Simulation summary

ordered Sn$_{0.25}$Ge$_{0.75}$Se (No. 9) was studied in rev-vdW-DF2, where its calculated E$_{gap}$ equals 0.67 eV. Within PBE, Pd$_{6}$Ge$_{2}$Si (No. 189) (+3.6% isotropic strain within the (0001) plane) is found to have an ε$_{zz}$ (z normal to the (0001) plane) of -6.094 %. Within PBEsol, SnGe (P3m1) (-2.4% biaxial strain in the (0001) plane) is found to have a unit-cell parameter a of 4.205 Å, a length of lattice vector c of 14.44 Å, a volumetric mass density of 5.748 g/cm3, a ⟨d$_{NN}$⟩ of 2.587 Å, a smallest first-neighbour distance of tin of 2.604 Å and a maximum first-shell bond length around tin of 2.792 Å. Within rev-vdW-DF2, SnGeO2 (Cm) is found to have a calculated minimum direct band gap of 2.123 eV.